First-principles data

Crystal & Symmetry & Method & Result \\
\hline
TaV$_{2}$Mo$_{2}$ & R$\bar{3}$m, no. 166 & r²SCAN & colour CIELAB (L*) 82; colour CIELAB (a*) 0.00; colour CIELAB (b*) 3; colour CIELAB (C*) 4 \\
Mn$_{4}$Co$_{3}$Ru & Pmmm, no. 47 & r²SCAN & interband ε2 (3 eV) 27; interband ε2 (5 eV) 7.4 \\